First-principles data

When the Ag_Ni defect 4.3 Å beneath the Al-terminated (100) surface of NiAl is calculated with rev-vdW-DF2 (remark: run without spin, though it may be magnetic), the height of Ag above the clean surface's top atoms is -4.23 Å, the displacement of Ag from the lattice site is 0.08 Å, the distance from Ag to the nearest Al is 2.60 Å, the distance from Ag to the nearest Ni is 2.84 Å, the Bader charge of Ag is -1.50 e and the largest displacement of a host atom is 0.22 Å.